Relaxed structures from a DFT study of Cl substituting for Si at the coincidence interface of tetragonal MoSi2(110) with N-terminated wurtzite AlN(000-1)

They can include metastable forms and reference structures, such as a clean host or a free molecule. Learned potentials proposed many of the starting structures, and made any amorphous part.

A periodic cell (Al36ClMo27N36Si53), relaxed in r2SCAN with the first 30 atoms held:
153
Lattice="9.0347 0 0 4.4959 7.8367 0 1.1527 0.6486 26.192" pbc="T T T"
N 10.333 1.207 21.511
N 4.281 1.218 21.628
N 7.326 1.229 21.636
N 5.795 3.817 21.647
N 8.833 3.816 21.558
N 11.825 3.796 21.621
N 13.349 6.432 21.631
N 7.306 6.453 21.562
N 10.301 6.428 21.676
Al 10.304 2.911 22.219
Al 7.253 8.177 22.232
Al 4.296 2.95 22.343
Al 7.338 2.995 22.297
Al 8.756 5.531 22.294
Al 5.85 5.563 22.297
Al 11.84 5.551 22.33
Al 10.307 8.196 22.339
Al 13.354 8.193 22.272
Si 12.154 7.495 24.739
Mo 9.971 0.997 24.803
Si 7.702 2.291 24.816
Si 9.954 3.616 24.793
Mo 7.682 4.904 24.838
Si 5.426 6.222 24.814
Si 9.951 6.218 24.806
Si 7.698 7.517 24.796
Si 3.211 2.314 24.908
Si 5.39 3.575 24.898
Mo 12.213 4.898 24.947
Mo 5.437 1.001 24.951
Si 7.65 4.901 0.841
Si 12.191 7.531 0.82
Si 0.881 0.98 0.874
Si 5.409 0.984 0.879
Mo 7.671 2.297 0.884
Si 5.42 3.609 0.879
Si 9.93 3.609 0.876
Si 3.137 4.906 0.876
Mo 5.402 6.214 0.883
Mo 9.923 6.217 0.911
Si 7.664 7.521 0.879
Mo 3.149 2.294 0.952
Mo 8.801 0.331 3.142
Si 2.031 1.642 3.149
Si 6.553 1.643 3.132
Si 8.782 2.939 3.129
Si 4.286 5.567 3.13
Si 8.799 5.563 3.13
Si 6.515 6.853 3.136
Si 11.033 6.857 3.126
Mo 4.285 0.333 3.164
Si 4.273 2.941 3.153
Mo 6.536 4.252 3.15
Mo 11.052 4.25 3.16
Si 0.885 0.973 5.391
Si 5.394 0.972 5.404
Mo 3.151 2.295 5.418
Mo 7.671 2.278 5.395
Si 5.42 3.605 5.399
Si 9.931 3.6 5.381
Si 3.137 4.895 5.384
Si 7.642 4.891 5.416
Mo 5.394 6.214 5.404
Mo 9.914 6.198 5.408
Si 7.665 7.516 5.392
Si 12.18 7.515 5.386
Si 6.567 1.653 7.628
Si 8.773 2.931 7.635
Mo 6.542 4.247 7.638
Si 11.027 6.846 7.637
Mo 4.28 0.322 7.662
Mo 8.799 0.327 7.657
Si 2.037 1.625 7.654
Si 4.293 2.921 7.691
Mo 11.054 4.239 7.655
Si 4.294 5.537 7.661
Si 8.768 5.573 7.669
Si 6.509 6.849 7.68
Si 5.426 1.079 9.765
Si 9.838 3.721 9.753
Si 3.197 4.753 9.813
Si 0.915 0.955 9.879
Mo 3.165 2.222 9.93
Mo 7.688 2.313 9.894
Mo 5.349 6.155 9.882
Mo 9.843 6.245 9.928
Si 12.141 7.536 9.851
Si 7.586 4.919 9.955
Si 7.625 7.437 10.07
Si 5.445 3.544 10.311
Mo 10.349 2.764 11.916
Cl 10.1 7.711 11.948
Mo 11.875 5.83 11.967
Mo 8.784 0.35 12.072
Si 2.327 0.438 12.2
Si 3.86 3.447 12.215
Si 9.348 5.025 12.223
Si 7.871 2.731 12.314
Si 5.276 5.822 12.287
N 2.817 0.354 13.941
N 4.279 3.009 13.934
N 8.869 5.54 13.91
N 7.343 2.975 13.991
N 5.817 5.574 13.956
N 10.365 2.947 14.126
N 11.815 5.604 14.118
N 8.829 0.371 14.164
N 5.822 0.394 14.366
Al 4.31 1.258 14.638
Al 5.812 3.822 14.602
Al 7.364 6.434 14.562
Al 1.311 1.227 14.71
Al 8.87 3.824 14.701
Al 2.782 3.874 14.709
Al 4.272 6.466 14.716
Al 10.332 6.488 14.721
Al 7.32 1.23 14.761
N 4.273 1.263 16.548
N 5.816 3.832 16.492
N 7.326 6.439 16.465
N 1.312 1.211 16.581
N 7.352 1.256 16.633
N 8.818 3.845 16.561
N 2.813 3.852 16.581
N 4.308 6.44 16.586
N 10.317 6.427 16.607
Al 4.308 2.975 17.21
Al 7.314 2.98 17.224
Al 10.342 2.965 17.187
Al 5.821 5.57 17.174
Al 8.817 5.581 17.21
Al 11.828 5.581 17.243
Al 7.315 8.179 17.179
Al 10.3 8.204 17.155
Al 13.332 8.185 17.222
N 4.311 2.965 19.091
N 7.305 2.97 19.097
N 10.332 2.965 19.057
N 5.808 5.561 19.063
N 8.814 5.575 19.081
N 11.824 5.574 19.126
N 7.312 8.172 19.05
N 10.307 8.184 19.086
N 13.316 8.173 19.093
Al 1.303 1.214 19.655
Al 4.309 1.218 19.729
Al 7.316 1.219 19.737
Al 2.798 3.825 19.736
Al 8.826 3.831 19.699
Al 4.306 6.438 19.745
Al 7.309 6.443 19.702
Al 5.804 3.832 19.752
Al 10.312 6.45 19.765

A periodic cell (Al36ClMo27N36Si53), relaxed in r2SCAN with the first 30 atoms held:
153
Lattice="9.0347 0 0 4.4959 7.8367 0 1.1527 0.6486 26.192" pbc="T T T"
N 10.333 1.207 21.511
N 4.281 1.218 21.628
N 7.326 1.229 21.636
N 5.795 3.817 21.647
N 8.833 3.816 21.558
N 11.825 3.796 21.621
N 13.349 6.432 21.631
N 7.306 6.453 21.562
N 10.301 6.428 21.676
Al 10.304 2.911 22.219
Al 7.253 8.177 22.232
Al 4.296 2.95 22.343
Al 7.338 2.995 22.297
Al 8.756 5.531 22.294
Al 5.85 5.563 22.297
Al 11.84 5.551 22.33
Al 10.307 8.196 22.339
Al 13.354 8.193 22.272
Si 12.154 7.495 24.739
Mo 9.971 0.997 24.803
Si 7.702 2.291 24.816
Si 9.954 3.616 24.793
Mo 7.682 4.904 24.838
Si 5.426 6.222 24.814
Si 9.951 6.218 24.806
Si 7.698 7.517 24.796
Si 3.211 2.314 24.908
Si 5.39 3.575 24.898
Mo 12.213 4.898 24.947
Mo 5.437 1.001 24.951
Si 7.648 4.9 0.844
Si 12.191 7.529 0.821
Si 0.88 0.978 0.878
Si 5.407 0.981 0.88
Mo 7.669 2.295 0.888
Si 5.418 3.608 0.88
Si 9.928 3.608 0.875
Si 3.136 4.905 0.879
Mo 5.401 6.213 0.889
Mo 9.921 6.215 0.917
Si 7.663 7.52 0.88
Mo 3.148 2.293 0.958
Si 6.548 1.639 3.125
Si 8.778 2.935 3.135
Si 4.286 5.565 3.136
Si 8.799 5.562 3.131
Si 6.515 6.853 3.144
Si 11.032 6.855 3.129
Mo 4.283 0.33 3.179
Mo 8.801 0.328 3.151
Si 2.03 1.639 3.154
Si 4.272 2.939 3.16
Mo 11.052 4.249 3.172
Mo 6.534 4.251 3.158
Si 0.881 0.967 5.401
Si 5.395 0.969 5.405
Mo 3.143 2.302 5.433
Mo 7.654 2.27 5.392
Si 5.422 3.596 5.429
Si 9.931 3.597 5.376
Si 3.134 4.894 5.391
Si 7.641 4.89 5.397
Mo 5.395 6.21 5.419
Mo 9.92 6.186 5.428
Si 7.669 7.516 5.43
Si 12.173 7.513 5.395
Si 8.718 2.918 7.533
Si 4.284 5.551 7.644
Mo 4.272 0.321 7.667
Mo 8.793 0.332 7.667
Si 2.044 1.621 7.669
Si 6.539 1.615 7.712
Si 4.287 2.892 7.691
Mo 6.531 4.232 7.656
Mo 11.031 4.207 7.715
Si 8.757 5.587 7.67
Si 6.514 6.843 7.696
Si 11.021 6.866 7.669
Cl 9.742 3.752 9.823
Si 3.307 4.749 9.786
Si 0.974 0.885 9.87
Mo 7.72 2.357 9.879
Si 5.491 3.514 9.905
Mo 5.352 6.169 9.893
Mo 9.917 6.232 9.85
Si 7.711 7.441 9.948
Si 12.106 7.56 9.895
Mo 3.285 2.172 10.001
Si 5.439 0.986 10.304
Si 7.454 4.988 10.499
Mo 10.31 2.907 11.949
Mo 11.816 5.749 11.936
Mo 8.864 0.357 12.043
Si 2.358 0.633 12.192
Si 3.734 3.395 12.216
Si 7.876 2.619 12.343
Si 9.268 5.198 12.287
Si 5.26 5.868 12.305
Si 10.836 8.072 12.319
N 2.85 0.382 13.931
N 4.29 3.005 13.92
N 5.84 0.372 14.041
N 7.328 2.971 14.005
N 5.808 5.586 13.969
N 8.833 5.579 13.994
N 10.35 2.97 14.134
N 11.819 5.602 14.144
N 8.871 0.356 14.212
Al 4.328 1.268 14.593
Al 5.807 3.839 14.597
Al 7.325 6.471 14.582
Al 1.329 1.244 14.704
Al 7.362 1.221 14.724
Al 8.851 3.835 14.699
Al 2.786 3.872 14.704
Al 4.276 6.461 14.733
Al 10.334 6.462 14.706
N 4.326 1.242 16.49
N 5.815 3.84 16.488
N 7.314 6.454 16.477
N 1.324 1.225 16.581
N 7.318 1.238 16.587
N 2.817 3.848 16.58
N 8.815 3.848 16.564
N 4.307 6.439 16.601
N 10.314 6.466 16.578
Al 4.317 2.971 17.193
Al 7.308 2.977 17.208
Al 10.341 2.973 17.191
Al 5.818 5.574 17.187
Al 8.812 5.592 17.198
Al 11.826 5.584 17.234
Al 7.329 8.191 17.168
Al 10.308 8.203 17.223
Al 13.334 8.19 17.202
N 7.322 8.181 19.038
N 4.313 2.959 19.075
N 7.305 2.965 19.083
N 10.332 2.969 19.057
N 5.809 5.562 19.07
N 8.818 5.58 19.07
N 11.82 5.576 19.118
N 10.309 8.186 19.107
N 13.314 8.18 19.077
Al 1.305 1.217 19.653
Al 4.306 1.223 19.744
Al 7.324 1.224 19.75
Al 2.8 3.825 19.735
Al 8.825 3.833 19.697
Al 4.304 6.443 19.743
Al 7.311 6.448 19.702
Al 5.805 3.83 19.752
Al 10.312 6.444 19.778

A slab (Al36ClMo27N36Si53, net moment 5.5 μB), relaxed in r2SCAN with the first 30 atoms held:
153
Lattice="9.0347 0 0 4.4959 7.8367 0 0 0 37.78" pbc="T T F"
N 1.298 1.207 13.974
N 8.833 3.816 14.021
N 7.306 6.453 14.024
N 4.281 1.218 14.091
N 7.326 1.229 14.098
N 2.79 3.796 14.084
N 5.795 3.817 14.109
N 4.314 6.432 14.093
N 10.301 6.428 14.138
Al 2.757 0.34 14.695
Al 8.858 0.356 14.735
Al 10.304 2.911 14.682
Al 5.811 0.359 14.801
Al 4.296 2.95 14.805
Al 7.338 2.995 14.759
Al 8.756 5.531 14.757
Al 5.85 5.563 14.759
Al 11.84 5.551 14.793
Si 12.154 7.495 17.202
Mo 0.936 0.997 17.265
Si 7.702 2.291 17.278
Si 9.954 3.616 17.256
Mo 7.682 4.904 17.3
Si 5.426 6.222 17.276
Si 9.951 6.218 17.268
Si 7.698 7.517 17.259
Mo 5.437 1.001 17.413
Si 3.211 2.314 17.371
Si 5.39 3.575 17.36
Mo 3.178 4.898 17.41
N 5.815 0.337 6.5
N 10.325 2.952 6.505
N 5.798 5.564 6.502
N 4.301 2.95 6.748
N 11.822 5.565 6.749
N 2.804 0.339 6.754
N 8.824 0.337 6.755
N 7.311 2.95 6.75
N 8.813 5.565 6.752
Al 4.383 1.169 7.102
Al 7.246 1.169 7.107
Al 1.295 1.293 7.095
Al 2.726 3.784 7.1
Al 8.888 3.782 7.097
Al 5.806 3.906 7.101
Al 4.364 6.392 7.106
Al 7.234 6.392 7.099
Al 10.318 6.519 7.108
N 1.294 1.206 9.038
N 4.314 1.214 9.042
N 7.317 1.212 9.047
N 2.803 3.83 9.041
N 5.807 3.82 9.04
N 8.812 3.826 9.039
N 4.29 6.432 9.046
N 7.308 6.433 9.039
N 10.322 6.437 9.047
Al 2.809 0.339 9.621
Al 8.819 0.335 9.634
Al 4.303 2.952 9.643
Al 7.31 2.951 9.641
Al 10.327 2.956 9.615
Al 5.799 5.561 9.637
Al 8.817 5.567 9.637
Al 5.815 0.338 9.658
Al 11.822 5.565 9.658
N 2.812 0.34 11.526
N 8.813 0.332 11.546
N 10.33 2.957 11.522
N 8.819 5.568 11.546
N 5.814 0.336 11.581
N 4.303 2.951 11.559
N 7.306 2.951 11.557
N 5.797 5.557 11.554
N 11.819 5.565 11.582
Al 1.296 1.209 12.087
Al 8.822 3.825 12.129
Al 7.309 6.438 12.132
Al 4.303 1.213 12.171
Al 7.32 1.215 12.183
Al 2.796 3.818 12.166
Al 5.803 3.821 12.177
Al 4.298 6.434 12.18
Al 10.311 6.432 12.21
Si 4.323 0.34 19.538
Si 8.851 0.348 19.479
Si 2.034 1.633 19.532
Si 6.562 1.638 19.538
Mo 8.826 2.95 19.544
Si 6.575 4.263 19.535
Si 11.088 4.262 19.536
Si 4.292 5.558 19.536
Si 8.802 5.553 19.501
Mo 6.556 6.869 19.544
Mo 4.304 2.948 19.615
Mo 11.077 6.871 19.568
Mo 0.922 0.99 21.812
Mo 5.442 0.989 21.83
Si 3.186 2.3 21.813
Si 7.711 2.303 21.794
Si 5.429 3.6 21.816
Si 9.94 3.598 21.797
Mo 3.175 4.912 21.828
Mo 7.694 4.911 21.818
Si 5.442 6.225 21.801
Si 9.958 6.223 21.795
Si 7.67 7.511 21.803
Si 12.189 7.515 21.791
Si 4.322 0.341 24.071
Si 8.842 0.34 24.057
Si 2.038 1.632 24.064
Si 6.558 1.636 24.062
Mo 8.831 2.947 24.077
Mo 4.307 2.956 24.078
Si 6.582 4.271 24.071
Si 11.093 4.265 24.058
Si 4.294 5.561 24.072
Si 8.807 5.56 24.069
Mo 6.553 6.873 24.087
Mo 11.074 6.864 24.082
Mo 5.438 0.992 26.32
Si 3.189 2.293 26.304
Si 7.7 2.303 26.314
Si 5.445 3.604 26.309
Si 9.939 3.601 26.319
Mo 7.683 4.922 26.339
Si 9.945 6.218 26.349
Si 12.203 7.519 26.324
Mo 0.922 0.972 26.354
Mo 3.192 4.904 26.355
Si 5.454 6.222 26.375
Si 7.667 7.511 26.395
Si 2.043 1.675 28.522
Mo 4.296 2.924 28.544
Mo 8.857 2.982 28.501
Mo 11.076 6.911 28.509
Si 4.422 0.279 28.65
Si 6.554 1.654 28.55
Si 6.647 4.177 28.631
Si 11.029 4.31 28.571
Si 4.326 5.463 28.576
Si 8.756 0.478 28.658
Si 8.807 5.575 28.692
Mo 6.538 6.845 28.717
Si 3.485 1.203 30.641
Mo 4.104 6.82 30.642
Mo 3.313 3.739 30.673
Si 10.848 5.804 30.737
Mo 0.987 1.274 30.761
Si 9.73 3.753 30.774
Si 5.678 4.909 30.779
Si 6.755 6.962 31.307
Cl 8.176 0.731 32.305

A slab (Al36ClMo27N36Si53, net moment 6.1 μB), relaxed in r2SCAN with the first 30 atoms held:
153
Lattice="9.0347 0 0 4.4959 7.8367 0 0 0 37.78" pbc="T T F"
N 1.298 1.207 13.974
N 8.833 3.816 14.021
N 7.306 6.453 14.024
N 4.281 1.218 14.091
N 7.326 1.229 14.098
N 2.79 3.796 14.084
N 5.795 3.817 14.109
N 4.314 6.432 14.093
N 10.301 6.428 14.138
Al 2.757 0.34 14.695
Al 8.858 0.356 14.735
Al 10.304 2.911 14.682
Al 5.811 0.359 14.801
Al 4.296 2.95 14.805
Al 7.338 2.995 14.759
Al 8.756 5.531 14.757
Al 5.85 5.563 14.759
Al 11.84 5.551 14.793
Si 12.154 7.495 17.202
Mo 0.936 0.997 17.265
Si 7.702 2.291 17.278
Si 9.954 3.616 17.256
Mo 7.682 4.904 17.3
Si 5.426 6.222 17.276
Si 9.951 6.218 17.268
Si 7.698 7.517 17.259
Mo 5.437 1.001 17.413
Si 3.211 2.314 17.371
Si 5.39 3.575 17.36
Mo 3.178 4.898 17.41
N 5.815 0.337 6.5
N 10.325 2.952 6.505
N 5.798 5.564 6.503
N 4.301 2.95 6.748
N 7.311 2.95 6.75
N 11.822 5.565 6.749
N 2.804 0.339 6.754
N 8.823 0.337 6.755
N 8.813 5.565 6.752
Al 4.383 1.169 7.102
Al 7.246 1.169 7.107
Al 1.295 1.292 7.095
Al 2.726 3.784 7.099
Al 8.888 3.783 7.097
Al 5.806 3.906 7.101
Al 4.364 6.392 7.106
Al 7.234 6.392 7.099
Al 10.318 6.519 7.108
N 1.294 1.206 9.038
N 4.314 1.214 9.042
N 7.317 1.212 9.047
N 2.803 3.83 9.041
N 5.807 3.82 9.04
N 8.812 3.826 9.039
N 4.29 6.432 9.046
N 7.308 6.433 9.039
N 10.322 6.437 9.048
Al 2.809 0.339 9.621
Al 8.819 0.335 9.634
Al 4.303 2.952 9.643
Al 7.31 2.951 9.641
Al 10.327 2.956 9.615
Al 5.799 5.561 9.637
Al 8.817 5.567 9.637
Al 5.815 0.338 9.658
Al 11.822 5.565 9.658
N 2.812 0.34 11.526
N 8.813 0.332 11.546
N 10.33 2.957 11.522
N 8.819 5.568 11.546
N 5.814 0.336 11.581
N 4.303 2.951 11.559
N 7.306 2.951 11.557
N 5.797 5.557 11.554
N 11.819 5.565 11.582
Al 1.296 1.209 12.087
Al 8.822 3.824 12.129
Al 7.308 6.438 12.132
Al 4.303 1.213 12.172
Al 7.32 1.215 12.183
Al 2.796 3.818 12.166
Al 5.803 3.821 12.177
Al 4.298 6.434 12.18
Al 10.311 6.432 12.21
Si 4.324 0.341 19.537
Si 8.852 0.349 19.478
Si 2.034 1.634 19.532
Si 6.562 1.639 19.538
Mo 8.826 2.95 19.546
Si 6.575 4.263 19.535
Si 11.087 4.262 19.535
Si 4.291 5.558 19.535
Si 8.802 5.553 19.5
Mo 6.556 6.869 19.545
Mo 4.304 2.948 19.616
Mo 11.078 6.871 19.57
Mo 0.924 0.991 21.814
Mo 5.443 0.992 21.834
Si 3.187 2.301 21.815
Si 7.712 2.303 21.799
Si 5.428 3.599 21.818
Si 9.937 3.596 21.798
Mo 3.173 4.91 21.828
Mo 7.693 4.911 21.819
Si 5.443 6.227 21.796
Si 9.958 6.224 21.793
Si 7.673 7.514 21.798
Si 12.189 7.516 21.789
Si 4.29 5.559 24.049
Si 4.326 0.345 24.07
Si 8.843 0.349 24.058
Si 2.041 1.639 24.071
Si 6.557 1.637 24.072
Mo 8.828 2.944 24.086
Mo 4.305 2.958 24.09
Si 6.58 4.264 24.07
Si 11.085 4.259 24.053
Si 8.804 5.555 24.064
Mo 6.555 6.878 24.082
Mo 11.073 6.862 24.081
Mo 5.447 0.987 26.333
Si 5.445 3.59 26.34
Mo 3.168 4.907 26.334
Mo 7.69 4.911 26.329
Si 5.466 6.239 26.298
Si 9.932 6.222 26.328
Si 12.192 7.519 26.32
Mo 0.933 0.991 26.363
Si 3.202 2.298 26.354
Si 7.709 2.3 26.352
Si 9.932 3.599 26.352
Si 7.682 7.513 26.373
Si 4.372 5.528 28.367
Si 11.028 4.373 28.534
Si 4.364 0.3 28.647
Si 8.752 0.4 28.592
Si 2.03 1.574 28.604
Si 6.516 1.665 28.592
Mo 4.286 2.942 28.566
Mo 8.843 3.002 28.601
Si 6.598 4.226 28.614
Mo 6.543 6.851 28.633
Mo 11.065 6.891 28.557
Si 8.748 5.557 28.687
Mo 2.564 3.149 30.58
Mo 0.673 0.946 30.741
Mo 4.211 5.618 30.698
Si 3.224 0.625 30.769
Si 10.652 5.621 30.788
Si 11.953 7.729 30.836
Si 9.193 3.563 31.028
Si 6.4 6.621 31.238
Cl 4.207 3.742 32.271

A slab (Al36Mo27N36Si54, net moment 6.1 μB), relaxed in r2SCAN with the first 30 atoms held:
153
Lattice="9.0347 0 0 4.4959 7.8367 0 0 0 37.78" pbc="T T F"
N 1.298 1.207 13.974
N 8.833 3.816 14.021
N 7.306 6.453 14.024
N 4.281 1.218 14.091
N 7.326 1.229 14.098
N 2.79 3.796 14.084
N 5.795 3.817 14.109
N 4.314 6.432 14.093
N 10.301 6.428 14.138
Al 2.757 0.34 14.695
Al 8.858 0.356 14.735
Al 10.304 2.911 14.682
Al 5.811 0.359 14.801
Al 4.296 2.95 14.805
Al 7.338 2.995 14.759
Al 8.756 5.531 14.757
Al 5.85 5.563 14.759
Al 11.84 5.551 14.793
Si 12.154 7.495 17.202
Mo 0.936 0.997 17.265
Si 7.702 2.291 17.278
Si 9.954 3.616 17.256
Mo 7.682 4.904 17.3
Si 5.426 6.222 17.276
Si 9.951 6.218 17.268
Si 7.698 7.517 17.259
Mo 5.437 1.001 17.413
Si 3.211 2.314 17.371
Si 5.39 3.575 17.36
Mo 3.178 4.898 17.41
N 5.815 0.337 6.5
N 10.325 2.952 6.505
N 5.798 5.563 6.502
N 4.301 2.95 6.748
N 7.311 2.95 6.75
N 11.822 5.565 6.749
N 2.804 0.339 6.754
N 8.823 0.337 6.755
N 8.813 5.565 6.752
Al 4.383 1.169 7.102
Al 7.246 1.169 7.107
Al 1.295 1.293 7.095
Al 2.726 3.784 7.099
Al 8.888 3.782 7.097
Al 5.806 3.906 7.101
Al 4.364 6.392 7.105
Al 7.233 6.392 7.099
Al 10.318 6.519 7.108
N 1.294 1.206 9.038
N 4.314 1.214 9.042
N 7.317 1.212 9.047
N 2.803 3.83 9.04
N 5.807 3.82 9.04
N 8.812 3.826 9.038
N 4.29 6.432 9.046
N 7.308 6.433 9.039
N 10.322 6.437 9.048
Al 2.809 0.339 9.621
Al 8.819 0.335 9.634
Al 4.303 2.952 9.643
Al 7.31 2.951 9.641
Al 10.327 2.956 9.615
Al 5.799 5.561 9.637
Al 8.817 5.566 9.637
Al 5.815 0.338 9.658
Al 11.822 5.565 9.658
N 2.812 0.34 11.526
N 8.813 0.332 11.546
N 10.33 2.957 11.522
N 8.819 5.568 11.546
N 5.814 0.336 11.581
N 4.303 2.951 11.559
N 7.306 2.951 11.557
N 5.797 5.557 11.553
N 11.819 5.565 11.582
Al 1.296 1.209 12.088
Al 8.822 3.824 12.129
Al 7.309 6.438 12.132
Al 4.303 1.213 12.171
Al 7.32 1.215 12.182
Al 2.796 3.818 12.166
Al 5.803 3.821 12.177
Al 4.298 6.434 12.18
Al 10.311 6.432 12.21
Si 4.324 0.341 19.537
Si 8.852 0.349 19.478
Si 2.035 1.634 19.531
Si 6.562 1.638 19.538
Mo 8.825 2.95 19.547
Si 6.575 4.263 19.535
Si 11.086 4.261 19.534
Si 4.291 5.558 19.534
Si 8.802 5.552 19.5
Mo 6.557 6.87 19.546
Mo 4.304 2.948 19.617
Mo 11.078 6.87 19.571
Mo 0.923 0.991 21.817
Mo 5.445 0.991 21.834
Si 3.188 2.299 21.817
Si 7.71 2.302 21.801
Si 5.429 3.597 21.82
Si 9.935 3.596 21.796
Mo 3.172 4.908 21.826
Mo 7.693 4.91 21.822
Si 5.443 6.225 21.791
Si 9.957 6.222 21.795
Si 7.677 7.515 21.794
Si 12.189 7.516 21.789
Si 11.078 4.252 24.045
Si 4.289 5.551 24.039
Si 4.332 0.345 24.074
Si 8.843 0.35 24.053
Si 2.043 1.639 24.075
Si 6.56 1.637 24.081
Mo 8.821 2.949 24.093
Mo 4.309 2.95 24.091
Si 6.58 4.26 24.076
Si 8.802 5.553 24.076
Mo 6.563 6.874 24.072
Mo 11.073 6.864 24.082
Si 5.463 6.232 26.238
Mo 0.94 0.985 26.347
Mo 3.151 4.893 26.296
Si 9.953 6.218 26.328
Si 12.211 7.526 26.314
Mo 5.452 0.985 26.353
Si 3.197 2.281 26.358
Si 7.714 2.309 26.377
Si 5.436 3.585 26.367
Si 9.92 3.586 26.368
Mo 7.684 4.911 26.377
Si 7.686 7.516 26.356
Si 4.353 5.551 28.261
Si 11.084 4.325 28.528
Mo 11.152 6.882 28.541
Si 8.791 0.417 28.65
Si 2.066 1.552 28.627
Si 6.566 1.656 28.612
Mo 4.323 2.9 28.602
Mo 8.829 2.982 28.618
Mo 6.503 6.844 28.573
Si 4.411 0.283 28.666
Si 8.803 5.623 28.685
Si 6.561 4.198 28.75
Mo 2.106 3.053 30.595
Mo 4.424 5.294 30.573
Mo 1.188 0.201 30.722
Si 10.901 5.565 30.682
Si 3.655 0.966 30.841
Si 8.772 4.35 30.805
Si 12.263 7.574 30.908
Si 6.842 5.79 30.984
Si 4.591 2.992 31.204

A slab (Al36ClMo27N36Si53, net moment 6.1 μB), relaxed in r2SCAN with the first 30 atoms held:
153
Lattice="9.0347 0 0 4.4959 7.8367 0 0 0 37.78" pbc="T T F"
N 1.298 1.207 13.974
N 8.833 3.816 14.021
N 7.306 6.453 14.024
N 4.281 1.218 14.091
N 7.326 1.229 14.098
N 2.79 3.796 14.084
N 5.795 3.817 14.109
N 4.314 6.432 14.093
N 10.301 6.428 14.138
Al 2.757 0.34 14.695
Al 8.858 0.356 14.735
Al 10.304 2.911 14.682
Al 5.811 0.359 14.801
Al 4.296 2.95 14.805
Al 7.338 2.995 14.759
Al 8.756 5.531 14.757
Al 5.85 5.563 14.759
Al 11.84 5.551 14.793
Si 12.154 7.495 17.202
Mo 0.936 0.997 17.265
Si 7.702 2.291 17.278
Si 9.954 3.616 17.256
Mo 7.682 4.904 17.3
Si 5.426 6.222 17.276
Si 9.951 6.218 17.268
Si 7.698 7.517 17.259
Mo 5.437 1.001 17.413
Si 3.211 2.314 17.371
Si 5.39 3.575 17.36
Mo 3.178 4.898 17.41
N 5.815 0.337 6.5
N 10.325 2.952 6.505
N 5.798 5.563 6.503
N 4.301 2.95 6.748
N 7.311 2.95 6.75
N 11.822 5.565 6.749
N 2.804 0.339 6.754
N 8.824 0.337 6.755
N 8.813 5.565 6.752
Al 4.383 1.169 7.102
Al 7.246 1.169 7.107
Al 1.295 1.293 7.095
Al 2.726 3.784 7.099
Al 8.888 3.782 7.097
Al 5.806 3.905 7.101
Al 4.364 6.392 7.106
Al 7.234 6.392 7.099
Al 10.318 6.519 7.108
N 1.294 1.206 9.038
N 4.314 1.214 9.042
N 7.317 1.212 9.046
N 2.803 3.83 9.041
N 5.806 3.82 9.04
N 8.812 3.826 9.038
N 4.29 6.432 9.046
N 7.308 6.433 9.039
N 10.322 6.437 9.047
Al 2.809 0.339 9.621
Al 8.819 0.335 9.634
Al 4.303 2.952 9.643
Al 7.31 2.951 9.641
Al 10.327 2.956 9.615
Al 5.799 5.561 9.637
Al 8.817 5.566 9.637
Al 5.815 0.338 9.658
Al 11.822 5.565 9.658
N 2.812 0.34 11.526
N 8.813 0.332 11.546
N 10.33 2.957 11.522
N 8.819 5.568 11.546
N 5.814 0.336 11.581
N 4.303 2.951 11.559
N 7.306 2.951 11.557
N 5.797 5.557 11.553
N 11.819 5.565 11.582
Al 1.296 1.209 12.087
Al 8.822 3.824 12.129
Al 7.308 6.438 12.132
Al 4.303 1.213 12.171
Al 7.32 1.215 12.182
Al 2.795 3.818 12.166
Al 5.803 3.821 12.177
Al 4.298 6.434 12.18
Al 10.311 6.432 12.21
Si 4.324 0.341 19.537
Si 8.852 0.348 19.477
Si 2.034 1.633 19.532
Si 6.561 1.637 19.537
Mo 8.826 2.95 19.547
Si 6.575 4.263 19.534
Si 11.087 4.262 19.534
Si 4.291 5.558 19.534
Si 8.802 5.553 19.5
Mo 6.557 6.869 19.546
Mo 4.304 2.948 19.616
Mo 11.078 6.871 19.571
Mo 0.923 0.987 21.816
Mo 5.443 0.992 21.833
Si 3.188 2.3 21.813
Si 7.71 2.301 21.792
Si 5.429 3.599 21.817
Si 9.938 3.597 21.796
Mo 3.175 4.91 21.829
Mo 7.693 4.911 21.821
Si 5.442 6.225 21.792
Si 9.96 6.225 21.795
Si 7.673 7.512 21.8
Si 12.189 7.516 21.796
Si 4.329 0.344 24.075
Si 8.841 0.342 24.073
Si 2.039 1.632 24.056
Si 6.554 1.635 24.07
Mo 8.825 2.941 24.074
Mo 4.303 2.955 24.093
Si 6.578 4.263 24.071
Si 11.093 4.27 24.053
Si 4.295 5.564 24.052
Si 8.811 5.559 24.063
Mo 6.558 6.873 24.086
Mo 11.076 6.868 24.089
Mo 5.436 1.005 26.348
Si 3.18 2.296 26.335
Si 7.698 2.303 26.335
Si 5.432 3.599 26.344
Si 9.93 3.591 26.264
Mo 3.191 4.918 26.335
Mo 7.703 4.902 26.324
Si 5.44 6.223 26.328
Si 7.675 7.518 26.346
Mo 0.908 0.995 26.362
Si 9.945 6.239 26.375
Si 12.176 7.528 26.364
Si 11.009 4.305 28.342
Mo 6.598 6.807 28.512
Si 4.321 0.296 28.602
Si 8.792 0.409 28.603
Si 6.483 1.721 28.634
Mo 4.237 2.939 28.624
Mo 8.869 2.965 28.586
Si 6.629 4.265 28.605
Si 4.405 5.473 28.579
Mo 11.053 6.933 28.64
Si 2.069 1.57 28.651
Si 8.768 5.574 28.684
Mo 4.297 6.824 30.597
Mo 11.026 4.469 30.68
Si 2.103 0.022 30.805
Si 7.189 0.962 30.835
Mo 9.546 1.958 30.767
Si 4.477 4.306 30.834
Si 3.189 2.19 30.858
Si 10.814 6.79 31.264
Cl 9.283 3.781 32.3
